First-principles data

Crystal	Symmetry	Case	Functional	Remark	Result
CdGePSb	I2_12_12_1	-	r2SCAN+rVV10	-	ΔE_f -0.02 eV atom⁻¹
Ca2Mg3Zn	R-3m	-	DFT-PBEsol	-	bulk modulus B 34 GPa
Ba3SnTe4	Pm-3m	-	MS-PBEl	-	CBM effective mass 0.13 m₀
TiPtS2Se2	P-3m1	at 4.5 GPa	BEEF-vdW	-	DOS within ~0.2 eV of E_F 0.224 states/eV per atom
ordered Ta2Ge0.5Si0.5N	P-6m2	on the lattice of V4GeSiN2	DFT-HSE06	-	calculated band gap E_g 0.00 eV
molybdenum monocarbide	Cmcm	-	r2SCAN+SOC	-	cell volume per atom 11.3 Å³/atom
ordered Al1.5Ga0.5PBi	C2	-	B3LYP	-	calculated band gap E_g 1.77 eV
ordered W1.5Mo1.5Pt	P-4m2	-	DFT-PBEsol	without LO-TO splitting	highest optical phonon frequency at Γ 228 cm^-1